Computed values

## Sc10As3Se3 (P-62m)
r²SCAN+SOC results
density of states within about 0.4 eV of the Fermi level: 0.670 states/eV per atom

## MnFe (P-6m2), Cr substituting for Fe, 1 in 18
r²SCAN+rVV10 results
density of states within about 0.4 eV of the Fermi level: 1.132 states/eV per atom